DFT-r2SCAN run on ordered InSn0.5Ge0.5Te2 (P2/m, No. 10) (remark: without LO-TO splitting) finished: highest zone-center phonon frequency = 134 cm-1